Calculated properties

According to harmonic transition-state theory on r²SCAN+rVV10//rev-vdW-DF2, CF₃C(O)₂CC(CF₃)O* → CC(CF₃)O* + CF₃C(O)O* on Ir(100) (remark: the same calculation in rev-vdW-DF2 missed its lab check on barriers) has a log10 of the forward rate coefficient in s⁻¹ at 200 °C of 7.9, a log10 of the forward rate coefficient in s⁻¹ at 300 °C of 8.8, a log10 of the forward rate coefficient in s⁻¹ at 400 °C of 9.5 and a base-10 logarithm of the per-site reverse rate constant in s⁻¹ at 300 °C and unit coverages of 2.7.
According to harmonic transition-state theory on RPBE//rev-vdW-DF2, the reaction Rh(hfac)(CO)2* → Rh(CF3C(O)CC(CF3)O)(CO)2* + H* on Rh(211) precovered with 5.6 CO per nm² (1.78 nm² cell, hfac: hexafluoroacetylacetonate) (remark: may be too fast, as any rise to the separated fragments isn't counted; the reactant is unbound in this method, so this means little) has a log10 of the forward rate coefficient in s⁻¹ at 200 °C of 3.6, a log10 of the forward rate coefficient in s⁻¹ at 300 °C of 5.4 and a log10 of the forward rate coefficient in s⁻¹ at 400 °C of 6.7.
At the harmonic transition-state theory on optB88-vdW//rev-vdW-DF2 level, C2 dissociation (C2* → 2 C*) on the Al termination of Ni₂Al₃(101̄1) (remark: the same calculation in rev-vdW-DF2 missed its lab check on barriers; the saddle has no imaginary mode on a rigid slab; a much lower path may exist) shows a log10 of the forward rate coefficient in s⁻¹ at 200 °C of -8.4, a log10 of the forward rate coefficient in s⁻¹ at 300 °C of -4.7, a log10 of the forward rate coefficient in s⁻¹ at 400 °C of -2.1 and a base-10 logarithm of the per-site reverse rate constant in s⁻¹ at 300 °C and unit coverages of -15.9.
According to harmonic transition-state theory on optB88-vdW//rev-vdW-DF2, bond scission in adsorbed CH₃I yielding CH₃* + I* on the Si/Ti-terminated (131) plane of the C54 polymorph of TiSi₂ (Miller indices for a < b < c) (remark: the same calculation in rev-vdW-DF2 missed its lab check on barriers) has a log10 of the forward rate coefficient in s⁻¹ at 200 °C of 8.6, a log10 of the forward rate coefficient in s⁻¹ at 300 °C of 9.2, a log10 of the forward rate coefficient in s⁻¹ at 400 °C of 9.6, a base-10 logarithm of the per-site reverse rate constant in s⁻¹ at 300 °C and unit coverages of -3.7 and a reactive sticking coefficient at 300 °C (log10) of 0.0.
At the harmonic transition-state theory on optB88-vdW//rev-vdW-DF2 level, SiH₂I₂* → SiH₂I* + I* on Si-terminated PtSi(011) (b < a < c) with 5.1 F nm⁻² preadsorbed (in-plane cell area 1.58 nm²) (remark: the same calculation in rev-vdW-DF2 missed its lab check on clean surfaces' barriers; it may split as it lands; the barrier may be too high, as the path starts above the reactants' lowest state; the surface itself rearranges; the layer rearranges into a higher form than its reference, and a lower one may exist) shows a log10 of the forward rate coefficient in s⁻¹ at 200 °C of 2.2, a log10 of the forward rate coefficient in s⁻¹ at 300 °C of 4.1 and a log10 of the forward rate coefficient in s⁻¹ at 400 °C of 5.4.
According to harmonic transition-state theory on rev-vdW-DF2, MoOI₃(ads) → MoOI₂(ads) + I(ads) on Si-terminated Mo₅Si₃(110) (remark: this method missed its lab check on barriers; the barrier may be too low, as DFT didn't follow the whole path) has a log10 of the forward rate coefficient in s⁻¹ at 200 °C of 9.5, a log10 of the forward rate coefficient in s⁻¹ at 300 °C of 10.1, a log10 of the forward rate coefficient in s⁻¹ at 400 °C of 10.5 and a base-10 logarithm of the per-site reverse rate constant in s⁻¹ at 300 °C and unit coverages of 1.3.
At the harmonic transition-state theory on r²SCAN+rVV10//rev-vdW-DF2 level, the reaction MoH2Cp2* + O* → MoH2(cyclo[CCHCHCHCH])(Cp)* + OH* on Mo(110) precovered with 11.4 O per nm² (in-plane cell area 1.75 nm²) (remark: the same calculation in rev-vdW-DF2 missed its lab check on clean surfaces' barriers; an adsorbate's ring lies on the surface, and has nearly left its metal; the layer rearranges into a lower form than its reference; the layer has a lower arrangement that the search missed; the barrier may be far too high, as the path may not begin at the reactant's lowest pose; the layer rearranges into a higher form than its reference, and a lower one may exist; may be too fast, as any rise to the separated fragments isn't counted) shows a 200 °C forward rate constant per site at unit coverages, log10(k/s⁻¹) of -4.2, a 300 °C forward rate constant per site at unit coverages, log10(k/s⁻¹) of -1.1 and a 400 °C forward rate constant per site at unit coverages, log10(k/s⁻¹) of 1.2.
According to harmonic transition-state theory on rev-vdW-DF2, CH₃C(CH₂)NCHCH* → CH₂C(CH₂)NCHCH* + H* on the Ni/Si-terminated NiSi(010) surface (lattice parameters b < a < c) (remark: this method missed its lab check on barriers) has a log10 of the forward rate coefficient in s⁻¹ at 200 °C of 5.9, a log10 of the forward rate coefficient in s⁻¹ at 300 °C of 7.0, a log10 of the forward rate coefficient in s⁻¹ at 400 °C of 7.8 and a base-10 logarithm of the per-site reverse rate constant in s⁻¹ at 300 °C and unit coverages of 5.7.